Formula & Space group & Case & Theory & Remark & Result \\
\hline
Pd9Au2Ag & P4/mmm & - & DFT-HSE06 & - & electronic density of states near the Fermi level (within about 0.4 eV) 0.747 states/eV per atom \\
Zn$_3$GaO$_4$ (zinc gallium oxide) & I$\bar{4}$2m & neutral H$_\text{i}$ defect, 32-atom cell, from the pure elements & r²SCAN+D4 & - & E$_{form}$ 0.11 eV \\
TiAg3Zn12 & P4/mmm & neutral Zn vacancy (site 1 of 5), 32-atom cell, from the pure elements & DFT-HSE06 & doubtful: it includes the strain energy of another functional's geometry & E$_{form}$ 1.50 eV \\
Sn$_2$Si$_3$C$_2$Ge$_3$ & I$\bar{4}$m2 & (100) face, 3.7 Å film & DFT-PBEsol & - & average distance from each atom to its closest neighbor 2.220 Å; slab thickness between the outermost nuclei 4.082 Å; shortest nearest-neighbor distance 1.793 Å \\
intermetallic CoAuSn$_6$ & R$\bar{3}$ & Ni$_\text{Co}$ defect, 1 in 4 & DFT-PBEsol & - & electronic density of states near the Fermi level (within about 0.4 eV) 0.473 states/eV per atom \\
LaBrI$_2$ & P2$_1$/m & (001) face, 7.5 Å film & HSEsol+SOC & - & calculated direct gap E$_g$,dir 3.603 eV \\
SrMoF$_6$ (strontium molybdenum fluoride) & Fm$\bar{3}$m & S$_\text{F}$ defect, 1 in 24 & DFT-PBEsol & - & lattice constant a 8.644 Å; average distance from the dopant site to its nearest neighbor 2.134 Å; change in cell volume per atom -1.848 % \\
AgHg2AlTe4 & I-42m & - & PET-MAD-S 1.6+D3(BJ) (machine-learned potential) & - & bulk elastic modulus 45 GPa \\
intermetallic AuCu$_2$Zn & - & thin film exposing the (110) face, about 9 Å thick ({101} on the underlying tetragonal axes), with Cd for the outermost Au & HSEsol & - & calculated E$_{gap}$ 0.00 eV \\
Ba$_2$CoN$_2$ (barium cobalt nitride) & - & thin film exposing the (001) face, about 13 Å thick (on the ordered crystal's own axes) & DFT (LDA) & - & work function 1.70 eV \\
Hf2SnSe6 & P-31m & sheet, 1 layer & rVV10 & - & cleavage energy 0.36 J/m^2 \\
epsilon-tungsten semicarbide & - & - & DFT-PBEsol & - & electronic density of states near the Fermi level (within about 0.4 eV) 0.548 states/eV per atom \\
BaIr$_4$Si$_4$ (barium iridium silicide) & I4/m & (001) face, 6.1 Å film & DFT-r2SCAN & - & work function 4.38 eV \\
intermetallic Sr$_2$MgBi$_2$ & Cmc2$_1$ & (110) face, 14.1 Å film & HISS & - & conduction band minimum below the vacuum level 2.35 eV \\
BaZrIr & P4/nmm & (100) surface, 14.0 Å film & optB88-vdW & - & work function 2.86 eV \\
ZrMoN2 & P-6m2 & P substituting for N (next to 3 Mo and 2 Zr), 1 in 16 & rMS-RPBEl & doubtful: it includes the strain energy of another functional's geometry & energy of substitution 1.04 eV \\